First-principles data

At the DFT-PBEsol level, CsNaThTe3 in Cmcm (element: Cs) shows a lowest PBEsol frequency among zone-center optical phonons and cell-doubling modes of 14 cm-1.